{"formula": "TiNb6C2N5", "sg": "Imm2", "xc": "SevenNet-0 (machine-learned potential)", "lowest optical phonon at the zone centre (negative if imaginary) [cm⁻¹]": -141.1}
{"formula": "Ba3Al2In4", "sg": "C2/m", "xc": "r2SCAN", "lowest optical phonon at the zone centre (negative if imaginary) [cm⁻¹]": 39.27}